r2SCAN predicts that Pb3ZrTi2O9 (P4/mmm) has a harmonic average of the effective mass of holes over crystal directions of 0.460 m0.